Simulation summary

Formula; Method; Remark; Result
amorphous Al41B37Mg22 oxide; r2SCAN+rVV10; "a learned potential made the glass; this method failed its lab check; its conductivities tend to be low"; "thermal conductivity at 100 K from Allen-Feldman theory 0.476 W/(m K); thermal conductivity at 150 K from Allen-Feldman theory 0.699 W/(m K); thermal conductivity at 200 K from Allen-Feldman theory 0.859 W/(m K); thermal conductivity at 250 K from Allen-Feldman theory 0.972 W/(m K); thermal conductivity at 400 K from Allen-Feldman theory 1.16 W/(m K); thermal conductivity at 500 K from Allen-Feldman theory 1.22 W/(m K)"
amorphous SiN:H (65 at.% Si, 16 at.% N and 19 at.% H, mass density 2.004 g cm⁻³); r2SCAN+rVV10; "a learned potential made the glass; this method failed its lab check; its conductivities tend to be low"; "thermal conductivity at 100 K from Allen-Feldman theory 0.326 W/(m K); thermal conductivity at 150 K from Allen-Feldman theory 0.432 W/(m K); thermal conductivity at 200 K from Allen-Feldman theory 0.495 W/(m K); thermal conductivity at 250 K from Allen-Feldman theory 0.534 W/(m K); thermal conductivity at 400 K from Allen-Feldman theory 0.589 W/(m K); thermal conductivity at 500 K from Allen-Feldman theory 0.604 W/(m K)"
amorphous AsTeSe (atomic ratio As:Te:Se = 12:50:38); r2SCAN+rVV10; "a learned potential made the glass; this method failed its lab check; its conductivities tend to be low"; thermal conductivity at 600 K from Allen-Feldman theory 0.137 W/(m K)
amorphous Ge19Te47S34; r2SCAN+rVV10; "a learned potential made the glass; this method failed its lab check; its conductivities tend to be low"; "thermal conductivity at 100 K from Allen-Feldman theory 0.115 W/(m K); thermal conductivity at 150 K from Allen-Feldman theory 0.122 W/(m K); thermal conductivity at 200 K from Allen-Feldman theory 0.125 W/(m K); thermal conductivity at 250 K from Allen-Feldman theory 0.126 W/(m K); thermal conductivity at 400 K from Allen-Feldman theory 0.128 W/(m K); thermal conductivity at 500 K from Allen-Feldman theory 0.129 W/(m K)"
amorphous SnGaTe (atomic ratio Sn:Ga:Te = 24:22:54); r2SCAN+rVV10; "a learned potential made the glass; this method failed its lab check; its conductivities tend to be low"; "thermal conductivity at 100 K from Allen-Feldman theory 0.150 W/(m K); thermal conductivity at 150 K from Allen-Feldman theory 0.156 W/(m K); thermal conductivity at 200 K from Allen-Feldman theory 0.159 W/(m K); thermal conductivity at 250 K from Allen-Feldman theory 0.160 W/(m K); thermal conductivity at 400 K from Allen-Feldman theory 0.161 W/(m K); thermal conductivity at 500 K from Allen-Feldman theory 0.162 W/(m K)"
amorphous Zn25Sn16.7O58.3; r2SCAN+rVV10; "a learned potential made the glass; this method failed its lab check; its conductivities tend to be low"; "thermal conductivity at 100 K from Allen-Feldman theory 0.474 W/(m K); thermal conductivity at 150 K from Allen-Feldman theory 0.619 W/(m K); thermal conductivity at 200 K from Allen-Feldman theory 0.717 W/(m K); thermal conductivity at 250 K from Allen-Feldman theory 0.784 W/(m K); thermal conductivity at 400 K from Allen-Feldman theory 0.886 W/(m K); thermal conductivity at 500 K from Allen-Feldman theory 0.916 W/(m K)"
amorphous SiC:H (44 at.% Si, 21 at.% C and 35 at.% H, mass density 1.864 g cm⁻³); r2SCAN+rVV10; "a learned potential made the glass; the alloy has partly unmixed; this method failed its lab check; its conductivities tend to be low"; "thermal conductivity at 100 K from Allen-Feldman theory 0.254 W/(m K); thermal conductivity at 150 K from Allen-Feldman theory 0.345 W/(m K); thermal conductivity at 200 K from Allen-Feldman theory 0.406 W/(m K); thermal conductivity at 250 K from Allen-Feldman theory 0.449 W/(m K); thermal conductivity at 400 K from Allen-Feldman theory 0.518 W/(m K); thermal conductivity at 500 K from Allen-Feldman theory 0.541 W/(m K)"
amorphous Al30.2Zr10.3Si2.6O28.4N28.4; r2SCAN+rVV10; "a learned potential made the glass; this method failed its lab check; its conductivities tend to be low"; thermal conductivity at 600 K from Allen-Feldman theory 1.45 W/(m K)
amorphous Y19.8Si9.9Ti4.4Hf2.6O63.4; r2SCAN+rVV10; "a learned potential made the glass; this method failed its lab check; its conductivities tend to be low"; "thermal conductivity at 100 K from Allen-Feldman theory 0.422 W/(m K); thermal conductivity at 150 K from Allen-Feldman theory 0.574 W/(m K); thermal conductivity at 200 K from Allen-Feldman theory 0.678 W/(m K); thermal conductivity at 250 K from Allen-Feldman theory 0.750 W/(m K); thermal conductivity at 400 K from Allen-Feldman theory 0.864 W/(m K); thermal conductivity at 500 K from Allen-Feldman theory 0.900 W/(m K)"
amorphous GeTeSe (atomic ratio Ge:Te:Se = 11:23:66); r2SCAN+rVV10; "a learned potential made the glass; this method failed its lab check; its conductivities tend to be low"; thermal conductivity at 600 K from Allen-Feldman theory 0.128 W/(m K)
amorphous Si60Mg40 oxynitride with 51% N; r2SCAN+rVV10; "a learned potential made the glass; this method failed its lab check; its conductivities tend to be low"; thermal conductivity at 600 K from Allen-Feldman theory 1.50 W/(m K)
amorphous Ta63Ti37 oxide; r2SCAN+rVV10; "a learned potential made the glass; this method failed its lab check; its conductivities tend to be low"; "thermal conductivity at 100 K from Allen-Feldman theory 0.375 W/(m K); thermal conductivity at 150 K from Allen-Feldman theory 0.514 W/(m K); thermal conductivity at 200 K from Allen-Feldman theory 0.616 W/(m K); thermal conductivity at 250 K from Allen-Feldman theory 0.692 W/(m K); thermal conductivity at 400 K from Allen-Feldman theory 0.822 W/(m K); thermal conductivity at 500 K from Allen-Feldman theory 0.865 W/(m K)"